DFT results

crystal; method; valence-band edge of CuGaSe2 above that of BeTe [eV]; conduction-band edge of CuGaSe2 above that of BeTe [eV]
I-42d CuGaSe2(110) on F-43m BeTe(110); r2SCAN+rVV10 with HSE06 band edges; -0.122; -1.14